{"compound": "CsNdP4O12", "space_group": "P2_1", "method": "r2SCAN", "Cs 5p orbital occupancy per atom": 6.0, "mean energy of the filled cesium 5p states measured from the valence band edge [eV]": -5.56, "Nd 5d orbital occupancy per atom": 1.1, "mean energy of the filled neodymium 5d states measured from the valence band edge [eV]": -3.48, "P 3p orbital occupancy per atom": 1.1, "mean energy of the filled phosphorus 3p states measured from the valence band edge [eV]": -5.46}
{"compound": "Mg2IrIn", "space_group": "P4/mmm", "method": "r2SCAN", "Ir 5d orbital occupancy per atom": 8.6, "normalized first moment of the occupied Ir 5d projected density of states about EF [eV]": -2.23, "In 5s orbital occupancy per atom": 1.4, "normalized first moment of the occupied In 5s projected density of states about EF [eV]": -5.53, "In 5p orbital occupancy per atom": 2.6, "normalized first moment of the occupied In 5p projected density of states about EF [eV]": -3.18}
{"compound": "Hf6NiSb2", "space_group": "P-62m", "method": "r2SCAN", "ρ × λ (worst axis) [×10⁻¹⁶ Ω m²]": 93.7}
{"compound": "K2TiSnO4", "space_group": "Pmmn", "method": "r2SCAN", "hole effective mass along [010] [m0]": 0.98, "hole effective mass along c [m0]": 1.6, "effective hole mass parallel to a [m0]": 5.5}